Calculated properties

crystal	symmetry	method	C11 [GPa]	C12 [GPa]	C13 [GPa]	C33 [GPa]	C44 [GPa]
Ni5Zn4Sn	P4/mmm	PET-OMat-S (machine-learned potential)	143.1	148.2	119.9	182.3	63.34